Computed values

Sr2SiGeO6 in Fm-3m was studied in LDA (remark: doubtful), where its mean clamped-ion dielectric constant equals 4.284 and its n_avg (long-wavelength limit, mean over directions) equals 2.070.
Within r²SCAN+D3(BJ), InAsS3 in Cmc2_1 is found to have a formation energy of -0.5 eV per atom.
Zr3VIn2C2 in P3m1 was studied in optB86b-vdW, where its calculated band-gap energy equals 0.0 eV.
Ti2ZnGe in I4/mmm was studied in LAK, where its average volume per atom equals 16 Å³ per atom.
Within GW (G0W0@PBEsol), BAl4Sb5 in I-4 is found to have a calculated band-gap energy of 1.4 eV.
Within r2SCAN, LiGaSTe in Cc is found to have a total (electronic + ionic) dielectric constant of 9.
Within rev-vdW-DF2, Pd4AuSn in C2/m (+1.5% uniaxial strain along [001]) is found to have a D(E) averaged from about 0.2 eV below to about 0.2 eV above EF of 0.417 states/eV per atom, an E_strain of 1.046 meV atom⁻¹ and a uniaxial stress (tension positive) of 1.343 GPa.
half-Heusler ZrPtPb was studied in PBEsol, where its softest optical mode frequency at q = 0 (negative if unstable) equals 142.7 cm-1, its mean clamped-ion dielectric constant equals 19.70, its isotropic average of the lattice thermal conductivity tensor at 300 K equals 11.12 W m⁻¹ K⁻¹, its mean phonon thermal conductivity κph at 300 K, excluding phonon-isotope scattering equals 11.27 W m⁻¹ K⁻¹, its n_avg (long-wavelength limit, mean over directions) equals 4.438 and its linear birefringence (e-ray index minus o-ray index) equals 0.000.
Within AM05, Ba2CdSeO6 in Fm-3m is found to have a calculated band-gap energy of 0.0 eV.
Within r²SCAN+rVV10, Nb2Mn3Ge in R-3m is found to have an average volume per atom of 14 Å³ per atom.
ordered Ba0.5Sr0.5Cl2 in P4/mmm was studied in r2SCAN, where its isotropic average of the lattice thermal conductivity tensor at 300 K equals 2.019 W m⁻¹ K⁻¹, its lattice thermal conductivity κ⊥ (normal to c) at 300 K equals 2.113 W m⁻¹ K⁻¹, its lattice contribution to the c-axis thermal conductivity at 300 K equals 1.831 W m⁻¹ K⁻¹ and its mean phonon thermal conductivity κph at 300 K, excluding phonon-isotope scattering equals 2.033 W m⁻¹ K⁻¹.
Within r2SCAN, V3S3SeTe2 in Cm (on the lattice of Mo3S3SeTe2) is found to have a maximum local spin moment of 1.030 Bohr magnetons.
Within r2SCAN, ScIn2AlN4 in Cmmm (at 3 GPa) (remark: without LO-TO splitting) is found to have an ω_max(Γ) of 681 cm-1.
Within LDA, Ga2AlNP2 in I-4m2 (-1.2% biaxial strain in the (001) plane) is found to have a calculated Eg^dir of 0.574 eV.
ZrTiV2S8 in C2/m was studied in LDA, where its D(E) averaged from about 0.4 eV below to about 0.4 eV above EF equals 0.639 states/eV per atom, its DOS spin polarization near EF equals 29.64 % and its maximum local spin moment equals 0.603 Bohr magnetons.
Within MACE-MPA-0 (machine-learned potential), Fe4HfSi3 in P4/mmm (-3% biaxial strain in the (001) plane, other dimensions held) is found to have an E_strain of 42.05 meV atom⁻¹ and a mean in-plane stress σ∥ (positive = tensile) of -21.53 GPa.